{"compound": "bare (100) face of TiN", "system": "reaction [C4H9S]* + Mo(MeCp)(CO)2(NO) → [C4H9S]Mo(MeCp)(CO)(NO)* + CO (Mo(MeCp)(CO)2(NO) = dicarbonyl(methylcyclopentadienyl)(nitrosyl)molybdenum) at a full inhibitor layer of butanethiol (bound by BuSH → C4H9S* + ½ H2; 5.6 per nm²), A = 1.78 nm², P = 10 Pa", "method": "transition-state theory on r2SCAN+rVV10", "remark": "not checked against measurements; from a constrained structure, not a true saddle; the reference layer relaxed to a lower form; with estimated vibrations", "log10 of the reaction probability at 250 °C": -44.2}
{"compound": "amorphous WO3 with 4.1 OH per nm² (a model of tungsten's native oxide)", "system": "reaction Ru(cymene)(chd) → Ru(cymene)* + chd (Ru(cymene)(chd) = (1,3-cyclohexadiene)(p-cymene)ruthenium), 1.46 nm² cell, gas at 10 Pa", "method": "transition-state theory on rev-vdW-DF2//r2SCAN+rVV10", "remark": "this method missed its lab check on sticking probabilities; a lower path may exist; an upper limit; from a constrained structure, not a true saddle; one patch of a glass that a learned potential made; with estimated vibrations", "log10 of the reaction probability at 250 °C": -14.1}